Task: estimate the DFT-PBE result for the (010) facet of ordered In0.5Ga0.25Al0.25N [Cm, no. 8] (6.7 Å thin film).
Answer: average distance from each atom to its closest neighbor 1.937 angstrom, distance between the top and bottom atomic planes of the slab 5.521 angstrom and shortest nearest-neighbor distance 1.811 angstrom

Task: estimate the revPBE result for the (001) surface plane of Al$_2$Ti [I4$_1$/amd, no. 141] (t$_{film}$ = 12.0 Å) (remark: doubtful: it includes the strain energy of another functional's geometry).
Answer: E$_{surf}$ 1.45 J/m²

Q: What does r²SCAN+rVV10 give for the (100) surface plane of Cu$_2$LaGe$_2$ [I4/mmm, no. 139] (t$_{film}$ = 8.5 Å) (remark: doubtful: it includes the strain energy of another functional's geometry)?
A: The E$_{surf}$ is 1.65 J/m².

Q: What does DFT-PBE give for an atomically thin sheet of MoNbS$_4$ [Cm, no. 8] (2-layer)?
A: The electronic DOS in a window of about ±0.2 eV centered on the Fermi energy is 0.336 states/eV per atom.